1. bare (0001)-oriented cobalt surface, surface Co atom (bonded to 9 Co, and to C of the adsorbate; level with the adsorbate-free surface's top heavy atom) beside intact adsorbed benzotriazole, surface concentration Γ = 1.19 nm⁻²: RPBE ΔSCF on r²SCAN+rVV10 geometries (remark: its lab check passed, but had no case like this; its calibration, in a metal, may not carry over; about the mean of a spin-split line) core-level Co 2p3/2 binding energy (from the Fermi level, calibrated to one measured line) 778.11 eV